crystal  space group  case  functional  result
orthorhombic DyPtGa  Pnma  -  HSE06 hybrid DFT  magnetic moment per atom 1.71 μB/atom
trigonal Rh<sub>2</sub>Pt  P-3m1  (0001) surface, 19.9 Å film  r2SCAN+SOC  DOS near E<sub>F</sub> (about ±0.2 eV) 1.544 states/eV per atom
trigonal Zr<sub>3</sub>Ta<sub>2</sub>AlC<sub>2</sub>  P3m1  -  DFT (PBEsol)  ΔH<sub>f</sub> -0.51 eV atom⁻¹
monoclinic Hf<sub>2</sub>Sn<sub>3</sub>S<sub>9</sub>Se  Cm  -  rev-vdW-DF2  volume per atom 23.1 Å³/atom